1. SiO2 (amorphous, 4.1 surface OH per nm²), O atom (in C2H7O2Si; bonded to C and Si; accepting an H bond from O) of the adsorbed product of the step O-SiMe(OMe)2* + H2O → O-SiMe(OH)(OMe)* + MeOH (earlier: SiMe(OMe)3 binds at O-H and loses OMe as MeOH), coverage = 0.69/nm2: HSE06 ΔSCF on r2SCAN+rVV10 geometries (remark: its lab check passed, but had no case like this; one small patch, and a learned potential made the glass; the surface is metastable, as it has a lower form; the product may have lower forms) EB(O 1s) (adsorbate-free surface E_vac = 0, calibrated to one experimental line) 538.22 eV, O 1s chemical shift referenced to the substrate's own O 1s line 0.05 eV
2. bare amorphous HfO2, surface O atom (bonded to H and 2 Hf; donating an H bond to O; 0.5 Å below the adsorbate-free surface's top heavy atom) beside reacted acetic acid (split into C2H3O2 (on Hf) and H (on O)), coverage 0.84 per nm²: HSE06 ΔSCF on r2SCAN+rVV10 geometries (remark: its lab check passed, but had no case like this; one small patch, and a learned potential made the glass; other products may be lower) EB(O 1s) (adsorbate-free surface E_vac = 0, calibrated to one experimental line) 536.39 eV, O 1s chemical shift referenced to the substrate's own O 1s line 0.77 eV
3. hydroxylated α-Al2O3(1-102), with 4.1 terminal OH and 4.1 bridging OH per nm², O atom (in C5H7O2; bonded to C, and to Al of the surface; accepting an H bond from O; O-C 1.28 Å, O-surface Al 1.86 Å) of reacted acetylacetone (enol) (split into C5H7O2 (on Al) and H (on O)), coverage 0.82 per nm²: PBEsol ΔSCF on r2SCAN+rVV10 geometries (remark: other products may be lower) EB(O 1s) (adsorbate-free surface E_vac = 0, calibrated to one experimental line) 536.94 eV, O 1s chemical shift referenced to the substrate's own O 1s line 1.07 eV
4. hydroxylated anatase TiO2(001) at a terminal OH coverage of 4.7 nm⁻², surface O atom (bonded to Ti, and to Zr of the adsorbate; 0.5 Å below the adsorbate-free surface's top heavy atom) beside the adsorbed product of the step O-H* + ZrCl4 → O-ZrCl3* + HCl, coverage = 0.78/nm2: PBEsol ΔSCF on r2SCAN+rVV10 geometries (remark: its lab check passed, but had no case like this; the real surface's full reconstruction is left out; the product may have lower forms) EB(O 1s) (adsorbate-free surface E_vac = 0, calibrated to one experimental line) 535.80 eV, O 1s chemical shift referenced to the substrate's own O 1s line 0.12 eV